hydroxylated α-Al2O3(0001), with 15.3 bridging OH per nm², surface O atom (bonded to 2 Al, and to W of the adsorbate; 0.1 Å above the adsorbate-free surface's top heavy atom) beside the adsorbed product of the step O-H* + O-WCl4* → (O)2WCl3* + HCl (earlier: WCl5 binds at O-H and loses Cl as HCl), coverage 0.73 per nm² by r2SCAN ΔSCF on r2SCAN+rVV10 geometries (remark: its lab check passed, but had no case like this; the product may have lower forms) -> initial-state contribution to the O 1s core-level shift relative to the substrate peak 1.53 eV
clean (111) surface of Cu2O, O atom (bonded to C, and to 2 Cu of the surface) of intact adsorbed Mo(CO)6, surface concentration Γ = 0.81 nm⁻² by r2SCAN ΔSCF on r2SCAN+rVV10 geometries (remark: its lab check passed, but had no case like this; another termination may be more stable; the surface is metastable, as it has a lower form; partly dissociated, with a bond stretched by over 18%; includes a rearrangement of the slab; a bond of the surface opens) -> initial-state contribution to the O 1s core-level shift relative to the substrate peak 0.11 eV
monoclinic hafnia in P21/c, Cu–In complex (Cu_i–In_Hf), charge +2, atom: O with 1 Cu at 1.82 Å, 2 Hf at 2.15 to 2.22 Å and 1 In at 2.27 Å, 1.8 Å from the defect by r2SCAN ΔSCF (remark: such values missed their lab check) -> initial-state contribution to the O 1s core-level shift relative to the same site in the perfect crystal 1.67 eV
hydroxylated hexagonal La2O3(0001) (10.0 OH/nm²), surface O atom (bonded to 2 H and 2 La; donating an H bond to F, donating an H bond to O; 0.1 Å above the adsorbate-free surface's top heavy atom) beside reacted HF (split into F (on La) and H (on O)), surface concentration Γ = 0.83 nm⁻² by r2SCAN ΔSCF on r2SCAN+rVV10 geometries (remark: its lab check passed, but had no case like this; one of several forms of this termination; the surface is metastable, as it has a lower form; the substrate's O line converged slowly; other products may be lower) -> initial-state contribution to the O 1s core-level shift relative to the substrate peak 2.25 eV